alpha-quartz SiO2 [P3221, no. 154]
functional: r²SCAN+D3(BJ)-ATM
energy relative to the I41/amd structure: -59.43 meV/atom

C14H16N2S6 [P-1, no. 2], at a pressure of 4 GPa
functional: HSE06+D3(BJ)
computed band gap: 1.56 eV

Hg2InAlCl4 [Cm, no. 8]
functional: PBEsol
elastic Debye temperature: 92.12 K

Mn6InGa3Al2 [Cm]
functional: r2SCAN
density of states within about 0.4 eV of the Fermi level: 0.513 states/eV per atom
spin polarisation near the Fermi level: -25.40 %
largest spin moment on one atom: 3.028 μB

RuNiAl2 [P4/mmm, no. 123]
functional: GAM
lowest optical phonon at the zone centre (negative if imaginary): 177.0 cm⁻¹

RuTi2O6 [P312, no. 149], ε_biax = -1.5% in the (0001) plane
functional: PET-OMat-S (machine-learned potential)
energy relative to the unstrained cell: 4.606 meV/atom
mean in-plane stress, positive in tension: -4.649 GPa

YCo2Ge2 [I4/mmm]
functional: HSE06
computed band gap: 0.00 eV

β-Ta2N
functional: LDA
density of states within about 0.2 eV of the Fermi level: 0.346 states/eV per atom

Ta2TiWN2 [P21/m, no. 11]
functional: PBEsol
density of states within about 0.4 eV of the Fermi level: 0.476 states/eV per atom

ScZrN2 [P4/mmm, no. 123]
functional: PET-OMAD-S (machine-learned potential)
formation energy: -2.08 eV/atom

TiMoReSe6 [Cm, no. 8], in the TiMoReS6 lattice
functional: r²SCAN+rVV10
mean distance to the nearest neighbour: 2.478 Å
mean distance from the Se site to its 3 nearest neighbours: 2.486 Å

CaAg6Ge2 [P4/mmm], -1% biaxial strain in the (001) plane
functional: HSE12s
computed band gap: 0.00 eV

TaWSi2C4 [P3m1, no. 156]
functional: r2SCAN
density of states within about 0.2 eV of the Fermi level: 0.284 states/eV per atom

In2TaNbO8 [P2], -2.4% biaxial strain in the (010) plane
functional: GLLB-SC
computed smallest direct gap: 6.186 eV

Cu8In3Sn [R3m, no. 160]
functional: r2SCAN
density of states within about 0.4 eV of the Fermi level: 0.219 states/eV per atom

Cd3WN4 [I-42m]
functional: PBEsol
elastic constant C33: 163.0 GPa
elastic constant C44: 47.93 GPa
Poisson's ratio (Hill average): 0.363
longitudinal speed of sound in a polycrystal: 4.793 km/s
transverse speed of sound in a polycrystal: 2.221 km/s
elastic Debye temperature: 301.1 K